Simulation summary

compound	space group	case	method	result	experiment
LiNiAl2	Fm-3m, #225	-	DFT-PBEsol	theoretical density 4.000 g/cm3; average nearest-neighbor distance 2.526 Å; lattice parameter along the a axis 5.834 Å; average of the 8 shortest interatomic distances from the Ni site 2.526 Å	-
ZrMoCS	P-6m2, #187	-	DFT-PBE	theoretical density 6.775 g/cm3; average nearest-neighbor distance 2.319 Å; lattice parameter along the a axis 3.346 Å; cell length c 11.69 Å; average of the 3 shortest interatomic distances from the Zr site 2.298 Å	-
MoSeTe	P3m1, #156	-	PBE+D3(BJ)	theoretical density 7.662 g/cm3; average nearest-neighbor distance 2.611 Å; lattice parameter along the a axis 3.385 Å; cell length c 26.43 Å	-
Li2ZnO2	P-3m1	-	DFT-PBEsol	theoretical density 4.271 g/cm3; average nearest-neighbor distance 1.962 Å; lattice parameter along the a axis 3.128 Å; cell length c 5.106 Å; average of the 6 shortest interatomic distances from the Zn site 2.180 Å	-
WHfS2Te2	P-6m2, #187	-	rev-vdW-DF2	theoretical density 8.060 g/cm3; average nearest-neighbor distance 2.651 Å; lattice parameter along the a axis 3.521 Å; cell length c 13.08 Å; average of the 6 shortest interatomic distances from the Hf site 2.566 Å	-
cubic SrTiO3	Pm-3m	-1.6% biaxial strain in the (001) plane	DFT (LDA)	theoretical density 5.412 g/cm3; average nearest-neighbor distance 2.067 Å; shortest Sr–X distance (X in the first shell) 2.687 Å; longest Sr–X distance (X = first-shell neighbor) 2.722 Å; (001) out-of-plane strain 0.970 %	unstrained SrTiO3 (Pm-3m): density = 5.12 g/cm³ (293 K)
cinnabar mercury(II) telluride	P3121, #152	-	DFT-r2SCAN	theoretical density 8.323 g/cm3; average nearest-neighbor distance 2.716 Å; cell length c 10.39 Å; shortest Hg nearest-neighbor distance 2.716 Å	HgTe (coloradoite, F-43m): density = 8.09 g/cm³ (calculated from X-ray cell)
CoNi3Si4	Pm, #6	-	DFT-PBEsol	theoretical density 6.151 g/cm3; average nearest-neighbor distance 2.257 Å; lattice parameter along the a axis 5.139 Å; b 3.241 Å; cell length c 5.629 Å; interaxial angle β in the conventional cell 90.13 degrees	-